Simulation summary

monoclinic hafnium(IV) oxide (P2_1/c), Sc-Cu pair (Sc_Hf–Cu_i), spin state with total moment 1 μB for defect charge +1 and 0 μB for defect charge 0
functional: DD-r²SCAN
mass-weighted displacement ΔQ between the charge states (+1/0): 5.41 amu^½ Å
largest displacement of an atom between the charge states (+1/0): 0.57 Å